Compound	Symmetry	System	Functional	Result
ZrNbC2	P4/mmm	on the lattice of TiNbC2	DFT-PBE	electronic density of states near the Fermi level (within about 0.2 eV) 0.287 states/eV per atom; Fermi-surface average of vF 7.045 10⁵ m/s
Y3TaO7	Cmcm	-	DFT-PBEsol	formation energy per atom -3.53 eV per atom
SnGe₄SeTe₄	Cm, monoclinic	+1% biaxial strain in the (010) plane	PET-OMAD-S (machine-learned potential)	E_strained − E_unstrained 1.202 meV per atom; mean in-plane normal stress in the tension-positive convention 0.711 GPa
TiHfSe₂Te₂	P3m1, trigonal	-1.5% biaxial strain in the (0001) plane	DFT (LDA)	electronic density of states near the Fermi level (within about 0.2 eV) 0.326 states/eV per atom
SnZrSSe₃	P3m1, trigonal	+2.4% biaxial strain in the (0001) plane	DFT (LDA)	volume 24.2 Å^3/atom
Ga₄SiO₈	C2/m, monoclinic	at 1.5 GPa	DFT-PBEsol	volume 10.5 Å^3/atom
ZrGeO₄	Pmn2₁, orthorhombic	-	RPBE	harmonic mean of the directional hole effective masses 1.891 m0
SnSeTe	P63mc	-	TPSS	electronic density of states near the Fermi level (within about 0.2 eV) 0.588 states/eV per atom